GeTi3O8 in C2/m, neutral O vacancy (site 1 of 3), 48-atom cell | B3LYP | computed widest gap near the Fermi level: 2.390 eV | computed gap between filled and empty levels: 2.390 eV
In2NAs in Pmn21, (100) surface, 7.8 Å film | rSCAN (remark: doubtful: it includes the strain energy of another functional's geometry) | surface energy: 0.4 J/m²